Task: estimate the PBEsol result for CsIrS2 [R-3m].
Answer: electron effective mass m* 0.36 m_0

Task: estimate the r2SCAN result for the beryllium gold bromide BeAu2Br4 [I-42m, tetragonal].
Answer: electron effective mass m* 0.26 m_0

Task: estimate the HISS result for CdMg6S7 [R3m].
Answer: electron effective mass m* 0.31 m_0

Q: What does r2SCAN give for CaBiS2Cl [C2/m]?
A: The electron effective mass m* is 0.41 m_0.

Task: estimate the r2SCAN result for Cs2FeGeTe4 [I-42m, tetragonal] (remark: doubtful).
Answer: electron effective mass m* 1.37 m_0

Task: estimate the r2SCAN result for the strontium palladium platinum oxide Sr2PdPtO6 [P312, trigonal] (remark: doubtful).
Answer: electron effective mass m* 1.68 m_0

Task: estimate the EV93 result for CdHgZn2S4 [I-42m].
Answer: electron effective mass m* 0.18 m_0

Q: What does r2SCAN give for InNa2PS4 [I-42m, tetragonal] (remark: doubtful)?
A: The electron effective mass m* is 1.15 m_0.

Task: estimate the PBEsol result for Cd2MgZn3Se6 [P1].
Answer: electron effective mass m* 0.09 m_0

Q: What does PBEsol give for CaBiS2Br [C2/m]?
A: The electron effective mass m* is 0.36 m_0.

Q: What does HSE06 give for MgZn2WO6 [R3]?
A: The electron effective mass m* is 1.38 m_0.

Q: What does LDA give for LaN2OTa [Fmm2, orthorhombic]?
A: The electron effective mass m* is 0.34 m_0.

Task: estimate the r2SCAN+D3(BJ) result for Pt2S5SeZr [P3m1, trigonal].
Answer: electron effective mass m* 0.51 m_0

Q: What does mTASK give for Rb2AcBiS4 [P2/m]?
A: The electron effective mass m* is 0.50 m_0.

Task: estimate the r2SCAN result for the cesium rubidium lithium antimonide CsRbLiSb [P2_1/m, monoclinic].
Answer: electron effective mass m* 0.21 m_0

Q: What does r2SCAN give for the barium magnesium nitride BaMgN12 [F222, orthorhombic]?
A: The electron effective mass m* is 0.79 m_0.

Task: estimate the PBEsol result for KLaO2 [R3m].
Answer: electron effective mass m* 0.50 m_0

Task: estimate the PBEsol result for Ca3S3SrTe [Amm2, orthorhombic] (remark: doubtful).
Answer: electron effective mass m* 0.37 m_0

Task: estimate the r2SCAN result for CaMgO6SrTe [Cm, monoclinic].
Answer: electron effective mass m* 0.50 m_0

Task: estimate the PBEsol result for the magnesium cadmium mercury sulfide MgCd2HgS4 [P3m1, trigonal].
Answer: electron effective mass m* 0.11 m_0

Task: estimate the LDA result for Y2S2Te [P-3m1].
Answer: electron effective mass m* 0.59 m_0

Task: estimate the PBEsol result for CdO6TeTi [P312, trigonal].
Answer: electron effective mass m* 0.43 m_0

Task: estimate the PBEsol result for the cesium lanthanum selenide CsLaSe2 [P-3m1, trigonal].
Answer: electron effective mass m* 0.58 m_0

Q: What does r2SCAN give for Mg2AgInSe4 [I-42m]?
A: The electron effective mass m* is 0.17 m_0.

Task: estimate the LDA result for GaInSSe [Cm, monoclinic] (remark: doubtful: it relaxed to a cell whose proportions differ from the given one's by over 8%).
Answer: electron effective mass m* 0.21 m_0

Q: What does PBEsol give for rubidium aluminate [I-42d, tetragonal]?
A: The electron effective mass m* is 0.37 m_0.

Task: estimate the HSEsol+SOC result for the zinc zirconium titanium nitride Zn3Zr2TiN6 [C2/m, monoclinic].
Answer: electron effective mass m* 0.58 m_0

Task: estimate the mBEEF result for GeI6TlY [P312, trigonal].
Answer: electron effective mass m* 0.88 m_0

Task: estimate the PBEsol result for the cesium rubidium iridium oxide Cs2RbIrO6 [Fm-3m, cubic].
Answer: electron effective mass m* 1.09 m_0

Q: What does MS-PBEl give for ordered MgTe0.5Se0.5 [P4/nmm, tetragonal] (superlattice with a 2 + 2 repeat)?
A: The electron effective mass m* is 0.27 m_0.

Q: What does LDA give for BrCl3K2O2Os [Fmm2, orthorhombic] (remark: doubtful)?
A: The electron effective mass m* is 4.28 m_0.

Q: What does r2SCAN give for BiClI5In2K [P1, triclinic] (remark: doubtful)?
A: The electron effective mass m* is 1.36 m_0.